Simulation summary

* AgZr2 [#139], uniaxial strain ∥ [100]: +1%: PBE calculated band gap 0.00 eV
* C2Cr2TiW [#99], uniaxial strain ∥ [110]: -1.5%: LAK density of states within about 0.2 eV of the Fermi level 0.561 states/eV per atom